Computed values

| Compound | Symmetry | System | Functional | Remark | Result |
|---|---|---|---|---|---|
| Zr3O | P6322 | at 10 GPa | DFT-PBEsol | - | density of states N(E) averaged over approximately E_F ± 0.2 eV 0.633 states/eV per atom |
| rhombohedral Ni5Cu3 | R-3m, rhombohedral | - | SevenNet-0 (machine-learned potential) | - | elastic constant C44 52.53 GPa; Poisson's ratio (Voigt–Reuss–Hill average) 0.345; longitudinal wave velocity of the polycrystalline aggregate 5.416 km/s; shear sound speed (polycrystalline) 2.632 km/s; Debye temperature (elastic) 395.2 K |
| tetragonal In2ScPd3 | P4/mmm, tetragonal | - | BEEF-vdW | - | lowest optical phonon frequency at Γ (imaginary shown as negative) 58.10 1/cm |
| monoclinic CrIr2Te4 | C2/m, monoclinic | - | WC | doubtful: it includes the strain energy of another functional's geometry | formation energy from the elements -0.17 eV/atom |
| cubic Mg6NAsBi2 | Fm-3m, cubic | - | DFT-r2SCAN | - | formation energy from the elements -0.56 eV/atom |
| tetragonal ZrSnSe2S2 | P-4, tetragonal | pressurized to 3 GPa | DFT (LDA) | - | m_e* 0.61 m_0 |
| rhombohedral In2Ga4AlSb7 | R3m, rhombohedral | - | PET-OMAD-S (machine-learned potential) | - | cell volume per atom 30.3 Å3/atom |
| rhombohedral Nb2PtCo3 | R-3m, rhombohedral | uniaxial strain ε = +2% along [1-100] | DFT-r2SCAN | - | lattice parameter a 4.839 Å; c 12.19 Å; mass density 11.39 g/cm³; mean NN distance 2.530 Å; shortest center-to-vertex distance in the Nb coordination polyhedron 2.778 Å; longest Nb bond length in the first coordination shell 3.069 Å |